1. Co2AgAl2 (space group R-3m): EAM (force field) (remark: doubtful: it relaxed to a cell whose proportions differ from the given one's by over 8%; without LO-TO splitting) highest-frequency Γ mode without LO–TO splitting 293 cm^-1
2. rhombohedral GaIn<sub>6</sub>Te<sub>6</sub>Se (space group R3m, rhombohedral), under biaxial strain of -1% in the (0001) plane: PET-MAD-S 1.6 (machine-learned potential) mean atomic volume 29 Å^3/atom
3. cubic PbHfSr<sub>2</sub>O<sub>6</sub> (space group Fm-3m, cubic): DFT (LDA) directional harmonic mean hole mass ⟨1/m<sub>h</sub>*⟩⁻¹ 1.252 m0
4. face-centered cubic Au, +0.8% [001] uniaxial strain: DFT-PBEsol density 19.23 g/cm³, mean NN distance 2.876 Å, min. Au–1NN distance 2.876 Å, maximum distance from Au to its first-shell neighbors 2.893 Å, average Poisson strain -0.369 % [experiment: unstrained Au (native gold, Fm-3m): density = 19.3 g/cm³]
5. ordered W<sub>0.5</sub>Mo<sub>0.5</sub>Te<sub>2</sub>, sheet, biaxial strain ε<sub>∥</sub> = +1.2%: DFT-PBEsol electron band mass 0.40 m0
6. monoclinic PtFeMn (space group Cm, monoclinic): vdW-DF magnetic moment per atom 0.0 Bohr magnetons per atom
7. monoclinic ordered Ta<sub>0.375</sub>Nb<sub>0.625</sub>N (space group Pm, monoclinic), at 16 GPa: DFT-PBE electronic density of states near the Fermi level (within about 0.4 eV) 0.188 states/eV per atom
8. tetragonal ordered Hf<sub>0.25</sub>Zr<sub>0.75</sub>O<sub>2</sub> (space group P-4m2, tetragonal): DFT-PBE (remark: doubtful) directional harmonic mean hole mass ⟨1/m<sub>h</sub>*⟩⁻¹ 1.602 m0
9. trigonal Zn<sub>2</sub>Cd<sub>3</sub>MgTe<sub>6</sub> (space group P3m1, trigonal), under biaxial strain of +1% in the (0001) plane: DFT-PBEsol lattice strain perpendicular to the (0001) planes -0.714 %
10. tetragonal CrVBa<sub>2</sub>O<sub>6</sub> (space group P4/mmm, tetragonal): DFT-PBEsol calculated E<sub>g</sub> 0.0 eV
11. WMo (space group R-3m): SCAN electronic density of states near the Fermi level (within about 0.2 eV) 0.677 states/eV per atom, mean Fermi velocity ⟨v<sub>F</sub>⟩ 7.513 10⁵ m/s, energy relative to the Cmmm phase 384.4 meV atom⁻¹
12. RbLaTiO4 (space group I4mm), -0.8% biaxial strain in the (100) plane: DFT-PBEsol mean atomic volume 16 Å^3/atom
13. Pb3HfTi2O9 (space group Pmm2): SCAN (remark: doubtful: it includes the strain energy of another functional's geometry) ΔH<sub>f</sub> -2.7 eV per atom
14. tetragonal InZnY<sub>6</sub>C<sub>2</sub> (space group P4/mmm, tetragonal): MACE-MPA-0 (machine-learned potential) shear modulus (VRH average) 50.79 GPa, Young's modulus (Voigt–Reuss–Hill average) 124.0 GPa, elastic stiffness constant C<sub>11</sub> 141.8 GPa, elastic stiffness constant C<sub>12</sub> 40.93 GPa, elastic stiffness constant C<sub>13</sub> 39.80 GPa, elastic stiffness constant C<sub>33</sub> 140.3 GPa
15. rhombohedral ordered Al<sub>1.5</sub>Ga<sub>0.5</sub>S<sub>3</sub> (space group R3, rhombohedral): DFT (LDA) directional harmonic mean hole mass ⟨1/m<sub>h</sub>*⟩⁻¹ 0.644 m0
16. rhombohedral AlBP<sub>2</sub> (space group R3m, rhombohedral): PBE0@PBE calculated E<sub>g</sub> 1.9 eV
17. Cu2H2OS (space group Pm), +0.8% biaxial strain in the (001) plane: MACE-MPA-0 (machine-learned potential) (remark: without LO-TO splitting) highest-frequency Γ mode without LO–TO splitting 3477 cm^-1
18. hexagonal AlGaSc<sub>2</sub>O<sub>6</sub> (space group P-6m2, hexagonal), under biaxial strain of -2.4% in the (0001) plane: PW91 mean atomic volume 11 Å^3/atom
19. monoclinic Ni<sub>2</sub>CoHfSi<sub>4</sub> (space group Pm, monoclinic): SevenNet-l3i5 (machine-learned potential) mean atomic volume 14 Å^3/atom
20. trigonal CrLi<sub>2</sub>O<sub>2</sub> (space group P-3m1, trigonal): vdW-DF mean atomic volume 10 Å^3/atom
21. ordered In<sub>0.5</sub>Ga<sub>0.5</sub>S, sheet: HSE06@PBE calculated lowest direct band-gap energy E<sub>dir</sub> 3.090 eV
22. orthorhombic AlTa<sub>2</sub>N<sub>3</sub> (space group Immm, orthorhombic), at 8 GPa: DFT-PBEsol electronic density of states near the Fermi level (within about 0.2 eV) 0.256 states/eV per atom
23. 1T-NiTe<sub>2</sub> (space group P-3m1, trigonal), under biaxial strain of +1.5% in the (10-10) plane: PBE+D3(BJ) length of lattice vector c 5.198 Å, density 7.835 g/cm³, mean NN distance 2.575 Å, min. Te–1NN distance 2.575 Å, maximum distance from Te to its first-shell neighbors 2.586 Å, lattice strain perpendicular to the (10-10) planes -1.077 % [experiment: unstrained NiTe2 (melonite, P-3m1): density = 7.575 g/cm³ (X-ray density); unstrained NiTe2 (melonite, cadmium iodide type, P-3m1): a = 3.869, c = 5.308 Å]
24. 2H-AlN, +1.2% [0001] uniaxial strain: PBE+D3(BJ) strain energy 1.506 meV atom⁻¹, uniaxial tensile stress (negative in compression) 3.906 GPa